DFT results

Compound	System	Functional	Remark	Result
gaseous OsH2⁺	quartet, cation of: osmium dihydride	ωB97X-D3(BJ)	-	q_Hirshfeld(Os) 0.82 e; Hirshfeld net atomic charge on each hydrogen 0.09 e; Hirshfeld atomic spin population of osmium 2.98; Hirshfeld atomic spin population of each H 0.01
gaseous Os(OH)4	name: tetrahydroxoosmium	ωB97X-D3(BJ)	a ground state's spin is unsure	q_Hirshfeld(Os) 0.51 e; minimum Hirshfeld fragment charge q(OH) of one hydroxo ligand -0.18 e; max. Hirshfeld charge per OH ligand -0.07 e; Hirshfeld atomic spin population of osmium 1.50; minimum hydroxo ligand spin population (Hirshfeld) 0.04; highest net Hirshfeld spin carried by any one hydroxo (OH) group 0.21
gaseous OsF5⁻	quintet, anion of: osmium pentafluoride	ωB97X-D3(BJ)	-	q_Hirshfeld(Os) 0.54 e; Hirshfeld q_min(F) -0.37 e; maximum Hirshfeld atomic charge q_max(F) -0.29 e; Hirshfeld atomic spin population of osmium 3.10; minimum Hirshfeld atomic spin population ρs(F) 0.15; most positive spin population of an individual fluorine atom from Hirshfeld analysis 0.29
gaseous Os(OH)3	name: trihydroxoosmium	ωB97X-D3(BJ)	-	q_Hirshfeld(Os) 0.34 e; minimum Hirshfeld fragment charge q(OH) of one hydroxo ligand -0.12 e; max. Hirshfeld charge per OH ligand -0.10 e; Hirshfeld atomic spin population of osmium 0.89; minimum hydroxo ligand spin population (Hirshfeld) 0.02; highest net Hirshfeld spin carried by any one hydroxo (OH) group 0.08